Calculated properties

compound	symmetry	method	remark	alloy formation enthalpy from the R-3m parent compounds AgCu3Ni2Sn2 and InCu3Ni2Sn2 [meV/atom]
InAgCu6Ni4Sn4	C2/m, no. 12	DFT (r2SCAN)	doubtful: the cell and its end members may not have kept one structure	14.66